First-principles data

formula, space group, case, functional, remark, result
Zn5Pd6Fe, "C2/m, No. 12", "neutral Pd-on-Zn antisite defect (next to 2 Fe, 8 Pd and 2 Zn), 24-atom cell", PBEsol, -, D(E) averaged from about 0.4 eV below to about 0.4 eV above E_F 0.422 states/eV per atom; spin polarization ratio near the Fermi energy -42.57 %; total spin magnetic moment of the cell 7.28 Bohr magnetons; maximum local spin moment 3.183 Bohr magnetons
PbFe2P4O14, P-1, "N substituting for O (site 1 of 7), 1 in 28", PBEsol, not the ground state, total spin magnetic moment of the cell 19 Bohr magnetons; maximum local spin moment 3.950 Bohr magnetons
Au8Ti, "I4/mmm, No. 139", "neutral vacant Au site (next to 10 Au and 2 Ti), 27-atom cell, Au-rich", r2SCAN+SOC, doubtful: it includes the strain energy of another functional's geometry, formation energy 0.71 eV
BiPd4Pt, -, "(010)-cut slab, about 8 Å thick (on the ordered crystal's own axes)", PBEsol, -, WF 4.87 eV
Al2Fe5, "R-3m, No. 166", "neutral vacant Fe site (site 2 of 3), 28-atom cell", r2SCAN, -, mean outward displacement of first-shell atoms from the defect site -0.034 angstrom; largest host-atom relaxation distance 0.161 angstrom
InNb4C2Se, "P-6m2, No. 187", -, r2SCAN, -, D(E) averaged from about 0.4 eV below to about 0.4 eV above E_F 0.428 states/eV per atom
NiCo2, "I4/mmm, No. 139", "(100) slab, 3.7 Å film", LDA, -, net magnetization 1.41 μB/atom
VMn2B4, "P1, No. 1", -, r2SCAN, -, computed electronic band gap 0.00 eV